Computed values

MnTa₃ (No. 123), hafnium at the tantalum position (Hf(Ta)) (13-fold site), substituted fraction x = 1/24
functional: optB88-vdW
density of electronic states g(E) within roughly 0.4 eV on either side of the Fermi level: 0.748 states/eV per atom

Mo₇Ti (No. 166), neutral molybdenum vacancy (V(Mo)) (site 3 of 3), supercell of 32 atoms
functional: BEEF-vdW
density of electronic states g(E) within roughly 0.4 eV on either side of the Fermi level: 0.710 states/eV per atom

PtNiPd₄ (No. 1)
functional: EV93
density of electronic states g(E) within roughly 0.4 eV on either side of the Fermi level: 1.491 states/eV per atom
spin polarization around the Fermi energy: -41.70 %
largest local magnetic moment (spin contribution): 1.006 Bohr magnetons

Zn₈Ag₈TaSc₁₅ (No. 107)
functional: WC
density of electronic states g(E) within roughly 0.4 eV on either side of the Fermi level: 0.910 states/eV per atom

InBPAs (Pmm2), neutral P-on-As antisite, 32-atom cell
functional: HSE12s
density of electronic states g(E) within roughly 0.4 eV on either side of the Fermi level: 0.019 states/eV per atom

Bi₃Se₃O (No. 176)
functional: r²SCAN+D3(BJ)
remark: doubtful
density of electronic states g(E) within roughly 0.4 eV on either side of the Fermi level: 0.303 states/eV per atom

Nb₉Ta₂ (No. 12)
functional: DFT-PBEsol
density of electronic states g(E) within roughly 0.4 eV on either side of the Fermi level: 1.385 states/eV per atom

Ni₂B (No. 140)
functional: DFT-PBEsol
density of electronic states g(E) within roughly 0.4 eV on either side of the Fermi level: 0.644 states/eV per atom